DFT results

## Rb<sub>2</sub>AuBr in R3m, No. 160, on the lattice of Rb2AuI
sX-LDA results
calculated band gap E<sub>g</sub>: 2.4 eV

## Ag2ZnSnSe3S in Cm
rev-vdW-DF2 results
calculated band gap E<sub>g</sub>: 0.0 eV

## WPtCu in P4/nmm, No. 129, +2% biaxial strain in the (110) plane, other dimensions held
HISS+SOC results
calculated band gap E<sub>g</sub>: 0.0 eV

## cubic perovskite calcium ferrate(IV)
optB88-vdW results
calculated band gap E<sub>g</sub>: 0.0 eV

## Hf<sub>2</sub>AuNi in Amm2, No. 38
DFT-HSE06 results
calculated band gap E<sub>g</sub>: 0.0 eV

## VTi2SiC4 in P3m1, -0.5% uniaxial strain along [11-20]
DFT-HSE06 results
calculated band gap E<sub>g</sub>: 0.0 eV

## AgRu2 in P63/mmc
HSEsol results
calculated band gap E<sub>g</sub>: 0.0 eV

## Ca<sub>4</sub>TeSIBr in P2/m, No. 10
DFT-HSE06 results
calculated band gap E<sub>g</sub>: 0.0 eV

## CsPS<sub>3</sub> in Immm, No. 71
SCAN+rVV10 results
calculated band gap E<sub>g</sub>: 2.3 eV

## GeBi<sub>2</sub>Te<sub>4</sub> in R-3m, No. 166
r²SCAN+rVV10 results
calculated band gap E<sub>g</sub>: 0.8 eV
observed: band gap 0.19 eV (trigonal)

## Ba<sub>3</sub>Sc<sub>4</sub>O<sub>9</sub> in R3, No. 146, on the lattice of Ba3Lu4O9
DFT-r2SCAN results
calculated band gap E<sub>g</sub>: 3.7 eV

## Cs<sub>3</sub>RbAs<sub>4</sub>H<sub>4</sub> in P1, No. 1, at 3 GPa
DD-RSH-CAM+SOC results
calculated band gap E<sub>g</sub>: 1.6 eV

## Hf<sub>4</sub>RhZn in P4/mmm, No. 123, +2% biaxial strain in the (001) plane
DFT-PBEsol results
calculated band gap E<sub>g</sub>: 0.0 eV

## trirutile zinc tantalate
DD-r²SCANH results
calculated band gap E<sub>g</sub>: 5.0 eV
observed: ZnTa2O6 (Pbcn): band gap 4.36 eV

## In<sub>3</sub>Ga<sub>2</sub>N<sub>5</sub> in Imm2, No. 44
DFT-PBEsol results
remark: doubtful: the gap is so narrow that the bands may be crossed or inverted
calculated band gap E<sub>g</sub>: 0.1 eV

## MgIrNiGa in I-4m2, No. 119
DFT-HSE06 results
calculated band gap E<sub>g</sub>: 0.0 eV

## LiBa<sub>4</sub>CuC<sub>2</sub>O<sub>10</sub> in I-42m, No. 121
optPBE-vdW results
calculated band gap E<sub>g</sub>: 1.1 eV

## Cd<sub>3</sub>HgS<sub>2</sub>Se<sub>2</sub> in R3m, No. 160, +3.38% shear strain between [0001] and [11-20]
DFT-r2SCAN results
calculated band gap E<sub>g</sub>: 0.5 eV

## TaWV2S8 in Pmm2, +0.8% biaxial strain in the (010) plane
HSEsol results
calculated band gap E<sub>g</sub>: 0.0 eV

## BaSr7Au4 in P3m1
DFT-r2SCAN results
calculated band gap E<sub>g</sub>: 0.0 eV

## HfZrN2 in R-3m
DFT-HSE06 results
calculated band gap E<sub>g</sub>: 0.0 eV

## Ag<sub>2</sub>AsOF<sub>5</sub> in Imm2, No. 44
evGW0@r²SCAN results
calculated band gap E<sub>g</sub>: 5.1 eV

## InGaAl2N4 in P-42m, tetragonal, at 5 GPa
SOGGA11-X results
calculated band gap E<sub>g</sub>: 5.2 eV

## YIn<sub>2</sub>AlN<sub>4</sub> in Cmmm, No. 65, on the lattice of ScIn2AlN4
HSE12s results
calculated band gap E<sub>g</sub>: 2.1 eV